Compound & Symmetry & Case & Functional & Remark & Result \\
\hline
reaction IrF6* → IrF5* + F* on Si-terminated IrSi(011) (axes b < a < c) precovered with 3.8 N(CH3)2 per nm² & - & 1.57 nm² surface supercell & rev-vdW-DF2 & this method missed its lab check on clean surfaces' barriers; the layer rearranges into a higher form than its reference, and a lower one may exist; any barrier to entering the layer is left out & apparent activation barrier, referenced to the gas-phase reactant -4.28 eV \\
monoclinic ZrO$_2$ & P2$_1$/c, no. 14 & substitutional yttrium impurity at the zirconium site complexed with a substitutional nitrogen impurity at the oxygen site, charge +1, spin 1/2, on the O site with 3 Zr at a mean 2.09 Å, about C1 symmetry, nucleus: Zr with 7 O at 2.07 to 2.32 Å, 3.19 Å from the atom with the most spin & PBEsol on HSE06 geometries & the isotropic part is numerically unsure by about 3 MHz; the isotropic part lacks core polarization & a$_{iso}$(⁹¹Zr) -15.8 MHz \\
surface step Ir(acac)3* → Ir(acac)2* + acac* on a slab of Ir(211) carrying 5.5 preadsorbed NH per nm² & - & 1.82 nm² cell, acac: acetylacetonate & optB88-vdW//rev-vdW-DF2 & the same calculation in rev-vdW-DF2 missed its lab check on clean surfaces' barriers; the layer rearranges into a higher form than its reference, and a lower one may exist; the search may have missed a lower arrangement of the layer; DFT didn't follow the whole path & transition-state energy relative to the adsorbed reactant 1.80 eV; apparent activation barrier, referenced to the gas-phase reactant 0.38 eV \\
binding of C$_3$H$_2$O$_4$²⁻ to [Ce(C$_3$H$_2$O$_4$)(H$_2$O)$_8$]⁺ in water to give [Ce(C$_3$H$_2$O$_4$)$_2$(H$_2$O)$_4$]⁻ and 4 H$_2$O & - & ligand, in any protonation state: malonate & r2SCAN-D4/SMD//B3LYP-D4 with 12 explicit outer waters & the same calculation in ωB97M-V/SMD missed its lab check; the method's mean absolute error on like measurements is 2.9 log units; Ce's f orbital was held fixed, which can move it by several kJ/mol & log K for binding at 25 °C 4.7 \\
SiO$_2$/GaN system (polar GaN orientations) & - & Si atom (bonded to 3 O at 1.60 to 1.72 Å and 1 N at 1.73 Å; 1.5 Å from the defect's centre; 1.0 Å into the amorphous SiO2 from the interface at the N face (000-1) of GaN) at an O vacancy (charge +2; 1.7 Å into the amorphous SiO2 from the interface at the N face (000-1) of GaN) in a stack & PBEsol ΔSCF on HSE06 geometries & atoms' shifts narrowly missed their lab check; one small model of the interface; atoms move off their sites; the frozen core made Si's shifts 12% too large in test molecules & silicon 2p binding energy minus its average over the interior of the amorphous SiO$_2$ lacking the defect 1.27 eV; Si 2p core-level shift in the initial-state approximation, relative to the average for atoms inside the amorphous SiO$_2$ in the absence of the defect 1.94 eV; final-state contribution to the Si 2p core-level shift relative to the mean line inside defect-free amorphous SiO$_2$ -0.67 eV \\
amorphous 1:1:4 indium-gallium-zinc oxide & - & Zn atom (bonded to 5 O; 2.41 Å from the defect) at interstitial H (charge +1; as a hydroxyl; nearest metals Zn at 2.4 Å, Zn at 2.4 Å, Zn at 2.4 Å, Zn at 2.6 Å and In at 2.7 Å) & LAK on r2SCAN geometries & such values missed their lab check; a learned potential made the glass; includes a lasting rearrangement of the glass & electric quadrupole interaction constant C_Q(⁶⁷Zn) 14.5 MHz \\
amorphous 1:3:6 indium-gallium-zinc oxide & - & Zn atom (bonded to 4 O at 1.89 to 2.01 Å), defect-free, melt-quenched sample 7 & r2SCAN meta-GGA & such values missed their lab check; a learned potential made the glass & electric quadrupole interaction constant C_Q(⁶⁷Zn) 18.4 MHz; quadrupolar asymmetry 0.30 \\
interstitial C defect in the near-interface region of a SiO$_2$/4H-SiC(1-100) stack & - & 1.2 Å into the amorphous SiO2 from interface 2, bonded to 1 C + 3 Si at charge +2, bonded to 4 Si at charge -2, Fermi level at the VBM of 4H-SiC, against graphite & HSE06 hybrid DFT & one site in one model; includes a wider rearrangement of the stack; the defect moves or rebonds away from this site; not checked against measurements & E^f (q = +1) 1.35 eV; E^f (q = -1) 4.37 eV; E^f (q = -2) 7.53 eV \\
CH$_2$ on the (110) surface of molybdenum precovered with 10.7 fluorine atoms per nm² & - & 1.12 nm² surface supercell & r2SCAN+rVV10//rev-vdW-DF2 & the same calculation in rev-vdW-DF2 missed its lab check on clean surfaces; the layer rearranges into a higher form than its reference, and a lower one may exist; the layer has a lower arrangement that the search missed & E$_f$ (vs. CH$_4$(g), H$_2$(g)) 0.36 eV; adsorption energy relative to that on the clean surface (positive = destabilized) 0.16 eV \\
hexagonal VSi$_2$ & P6$_2$22, no. 180 & B bound to the Si vacancy & r2SCAN+rVV10 on rescaled r2SCAN geometries & not checked against measurements & common logarithm of the vacancy content per matrix atom that puts half of the B in B–vacancy complexes at 100 °C -33.5; common logarithm of the vacancy content per matrix atom that puts half of the B in B–vacancy complexes at 400 °C -19.2; common logarithm of the vacancy content per matrix atom that puts half of the B in B–vacancy complexes at 800 °C -12.6 \\
amorphous ternary oxide containing gallium and zinc in a mole ratio of 1 to 2 & - & H atom (neighbours Zn at 1.64 Å (which has 3 O), Zn at 1.67 Å (3 O); nearest O at 2.89 and 2.89 Å) at an O vacancy holding two H (charge +2; as one H on metal and a hydroxyl; the missing O was bonded to 1 Ga and 3 Zn; nearest metals Zn at 1.7 Å, Zn at 2.0 Å, Zn at 2.9 Å, Ga at 3.0 Å and Zn at 3.1 Å) & LAK on r2SCAN geometries & such values missed their lab check, which had only other elements; a learned potential made the glass; includes a lasting rearrangement of the glass; the sign means little, as η is near 1 & ²H quadrupole coupling constant C_Q -0.049 MHz; quadrupolar asymmetry 0.99 \\
N on O's site with added H near the interface of amorphous Al2O3 on β-Ga2O3(-201) & - & 1.1 Å into the β-Ga2O3 from interface 1 & HSE06 hybrid DFT & one site in one model; a metastable level; the passivant doesn't stay bonded at the defect; includes a wider rearrangement of the stack; its depth differs with its charge; this method missed its lab check & (+2/+1) charge transition level above the VBM of β-Ga$_2$O$_3$ 2.19 eV \\
a shorted capacitor of polar (Pca21) Hf0.5Zr0.5O2 (001) between O-ended IrO2(100) electrodes & - & 8 cation planes thick, ordered alloy, rutile IrO2 strained to fit the film, abrupt single-domain model, polarization counted from cubic fluorite, with 1/2 O removed for each outermost cation at its top interface, polarized away from the top interface, planes counted from the interface that the polarization points away from & r2SCAN+rVV10 & not checked against measurements & average cation charge from Bader analysis in cation layer 7 2.66 e; average cation charge from Bader analysis in cation layer 8 2.62 e \\
orthorhombic ordered Mg$_{0.5}$Zn$_{0.5}$O & Pmc2$_1$, no. 26 & substitutional boron impurity at the magnesium site, ordered compound, μ$_i$ set to the pure elements & r2SCAN with HSE06 band edges & not checked against measurements & formation energy ΔE$_f$ with the Fermi level at the center of the bandgap 0.70 eV; ground-state defect charge for E$_F$ − E$_V$ = E$_g$/2 1 e \\
polar orthorhombic (Pca21) HfO2 with Gd on 12.5% of the cation sites and compensating vacancies on 3.12% of the O sites & - & (111) film at 0% biaxial strain, one quasi-random Hf28Gd4O62 cell, uniform polarization reversal with oxygen crossing the cation planes, through Pbcm & r2SCAN+rVV10 & 4f levels left out & V$_{TS}$ per cation 33.62 Å^3; calculated bandgap energy (at the transition state) 3.84 eV \\
the gas-phase dissociative electron attachment e⁻ + GaMe2(NC4H8) → GaMe2 + NC4H8⁻ & - & ligand: pyrrolidino & CCSD(T)//ωB97X-D3(BJ) & not checked against measurements & thermochemical threshold E$_{th}$(0 K) 2.92 eV \\
amorphous ternary oxide containing indium and gallium in a mole ratio of 1 to 5 & - & O atom (neighbours Ga at 1.81 Å (which has 4 O), Ga at 1.86 Å (4 O), Ga at 1.93 Å (5 O)), defect-free, melt-quenched sample 5 & r2SCAN ΔSCF & not checked against measurements; a learned potential made the glass & O 1s XPS binding energy shift vs. the mean over O atoms in the defect-free film 0.03 eV \\
amorphous 3:1:1 indium-gallium-zinc oxide & - & In atom (bonded to 6 O; 2.60 Å from the defect) at interstitial H (charge +1; as a hydroxyl; nearest metals In at 2.6 Å, Ga at 2.7 Å, In at 2.7 Å, In at 2.9 Å and In at 3.0 Å) & HSE06 on r2SCAN geometries & such values missed their lab check, which had only other elements; a learned potential made the glass & ¹¹⁵In quadrupolar coupling constant C_Q -188 MHz \\
wurtzite GaN & P63mc & Li on Ga's site next to O on N's site, charge 0, spin 1/2, about Cs symmetry, nucleus: O with 3 Ga at 1.95 to 1.97 Å and 1 Li at 2.01 Å, part of the defect, 3.49 Å from the atom with the most spin & HSE06 hybrid DFT & - & Fermi contact hyperfine coupling a$_{iso}$ of ¹⁷O 0.00 MHz; ¹⁷O anisotropic HFCC A$_{aniso}$ (A∥ = A$_{iso}$ + 2A_aniso) -0.68 MHz; oxygen-17 quadrupole coupling constant (QCC) 4.20 MHz; η$_{EFG}$ 0.02; ∫(ρ↑ − ρ↓) dV over the atom's Voronoi cell 0.003 electrons; p-projected spin magnetization within the atom's PAW sphere 0.002 electrons \\
bare β-Ga2O3(010) & - & surface O atom (bonded to 2 Ga, and to Mo of the adsorbate; 0.2 Å below the adsorbate-free surface's top heavy atom) beside reacted MoF6 (split into F4Mo (on Ga and O) and 2 × F (on Ga)), coverage 0.73 per nm² & HSE06 ΔSCF on r2SCAN+rVV10 geometries & its lab check passed, but had no case like this; the surface is metastable, as it has a lower form; other products may be lower; less sure, as electrons probably drifted into a level that the hole pulls down & binding energy E$_b$ of the oxygen 1s level with respect to the vacuum level of the surface without adsorbates (calibrated to one measured line) 537.84 eV; O 1s binding energy shift relative to the substrate peak 1.55 eV \\
a single Ni adatom at an A step (with a square microfacet) of Os(0001) & - & - & transition-state theory on PBEsol with r2SCAN+rVV10's prefactor & the same calculation in r2SCAN+rVV10 missed its lab check on barriers & k$_{terrace}$ per path for hopping (T = 25 °C) 790000 s⁻¹; k$_{terrace}$ per path for hopping (T = 100 °C) 1.7e+07 s⁻¹; k$_{terrace}$ per path for hopping (T = 250 °C) 6e+08 s⁻¹; k$_{terrace}$ per path for hopping (T = 400 °C) 4.2e+09 s⁻¹ \\
substitutional fluorine impurity (F_O) in an amorphous oxide of Ga and Zn in the atomic ratio 5:1 & - & O site, first shell in the undefected cell: 2 Ga at 1.90, 1.92 Å + 2 Zn at 2.01, 2.12 Å & HSE06 (relaxed in HSE06) & a learned potential made the glass; not checked against measurements; one site in one model; includes a lasting rearrangement of the glass & energy of the oxygen vacancy filling reaction with half a molecule of F$_2$ (defect charge 0 unfilled and +1 filled, Fermi level at the conduction band minimum, negative if favoured) -4.25 eV \\
monoclinic HfO2 & P21/c & Sn on Hf's site next to Ta on Hf's site, in its lowest form at each charge & HSE06 hybrid DFT & not checked against measurements & lowest principal elastic dipole moment at charge -1 and E$_F$ = E$_v$ (positive sign: defect expands the lattice) 9.4 eV; second-largest principal value of the elastic dipole tensor P$_{ij}$ at q = -1 with the Fermi level at the valence band edge (positive sign for expansion) 13.2 eV; largest principal value of the elastic dipole tensor in charge state -1 with the Fermi level at the VBM (positive for lattice expansion) 16.1 eV \\
clean hexagonal La$_2$O$_3$(0001) & - & ordered monolayer of the phosphonic acid C18H39O3P (R-PO(OH)2 → RPO3H* + H*, R = octadecyl, H* on a surface anion), coverage 2.99 molecules nm⁻², 2 per surface cell & r2SCAN+rVV10 on rev-vdW-DF2 geometries & not checked against measurements; protons moved, so the layer isn't quite the equation's product; includes a rearrangement of the surface & SAM formation energy per molecule vs the unfunctionalized surface and gas-phase precursor (negative if exothermic) -5.37 eV \\
orthorhombic TiSi$_2$ & Cmcm, no. 63 & substitutional iridium impurity at the silicon site, lowest-energy inequivalent site & PBEsol on r2SCAN geometries & not checked against measurements & dissolution energy of Ir with elemental bulk Ir and Si as reference states -0.33 eV \\
4H-SiC & P6$_3$mc, no. 186 & substitutional magnesium impurity at the silicon site complexed with a substitutional boron impurity at the carbon site, on the quasi-cubic site of C and the quasi-cubic site of Si, net spin 1 μB at charge -2 and 0 μB at charge -3 & DD-r2SCAN & the pair isn't bound at some charges; such barriers missed their lab check, and real ones can be far lower & electron capture barrier E$_b$ (classical, CCD, initial charge state q = -2) 0.01 eV; electron capture barrier from Marcus theory (initial charge state -2) 0.01 eV \\
cubic AlRu & Pm-3m, no. 221 & Ga impurity, Δμ$_i$ ≤ 0 and vacancy E$_f$ ≥ 0 as the only bounds on the rich limits, no limits from other compounds & PBEsol on r2SCAN geometries & the same calculation in r2SCAN missed its lab check; this route is in doubt & Ru-rich equilibrium activation enthalpy of diffusion via V_Ru, with its most stable site as the zero of energy 5.08 eV; Ru-rich equilibrium activation enthalpy of diffusion via V_Al, with its most stable site as the zero of energy 5.65 eV; Al-rich equilibrium activation enthalpy of diffusion via V_Ru, with its most stable site as the zero of energy 2.77 eV; Al-rich equilibrium activation enthalpy of diffusion via V_Al, with its most stable site as the zero of energy 8.35 eV \\
galena (PbS) & - & substitutional iodine impurity at the sulfur site & HSE06 hybrid DFT & a further charge may be stable; this method missed its lab check & maximum stable charge state, q$_{max}$ 1 e; lowest stable net charge 0.00 e \\
HCl-covered InP(110) (8.2 HCl/nm², initially bare) & - & reaction HCl(g) → HCl(surface, split or whole), surface unit cell of 1.47 nm² & RPBE//r2SCAN+rVV10 & r2SCAN+rVV10 missed its lab check on metals; a rebuilt layer, which a real surface needn't reach & mean reaction energy between zero coverage and this coverage -0.73 eV; average reaction energy from 6.1 per nm² to this coverage -0.53 eV \\
SnSSe over ZrSe$_2$ (S, Sn and Se planes from the bottom up) under AbC AcB-to-AbC BaC sliding & - & stacking sequence read from the bottom up, capital letters denote anions, lattice-matched by strain & rev-vdW-DF2 & not checked against measurements; rough, as the gap is nearly or fully closed & change in electrostatic potential difference across the slab (vacuum above minus vacuum below) -155.2 mV; half the magnitude of the change in 2D out-of-plane polarization on switching 0.687 pC/m \\
Ge(100)-(2×1), with one I on each dimer atom & - & etch step (*Ge)2(*GeI)GeI + H2O(g) → (*Ge)2GeI(OH) + *GeHI (H2O breaking the Ge-Ge dimer bond), 1.28 nm² cell & transition-state theory on r2SCAN+rVV10 & this method missed its lab check on barriers & log10 of the reaction rate per free site (s⁻¹) from the gas at 1 Torr and 25 °C -28.2; log10 of the reaction rate per free site (s⁻¹) from the gas at 1 Torr and 250 °C -15.2; log10 of the reaction rate per free site (s⁻¹) from the gas at 1 Torr and 600 °C -8.1; log10 of the first-order rate constant in s⁻¹ for reaction of the adsorbed reactant at 25 °C -22.3; log10 of the first-order rate constant in s⁻¹ for reaction of the adsorbed reactant at 250 °C -8.2 \\
amorphous 2:3:1 indium-gallium-zinc oxide & - & H atom (neighbours Ga at 1.65 Å (which has 3 O), In at 1.95 Å (5 O); nearest O at 2.58 and 2.62 Å) at an O vacancy with one H 3.0 Å away (charge 0; as H on metal; the missing O was bonded to 2 In, 1 Ga and 1 Zn; the metals nearest to the vacant site are In at 1.9 Å, In at 2.0 Å, In at 2.6 Å, In at 2.9 Å and In at 3.4 Å) & r2SCAN meta-GGA & not checked against measurements; a learned potential made the glass; the structure isn't a minimum in HSE06; this form is never the stable one in HSE06 & ¹H a$_{iso}$ 15.4 MHz; smallest-magnitude eigenvalue of the ¹H hyperfine matrix 13.8 MHz; A$_{mid}$(¹H) (hyperfine principal value of intermediate magnitude) 14.4 MHz; ¹H hyperfine coupling tensor principal component (largest in magnitude) 18.1 MHz \\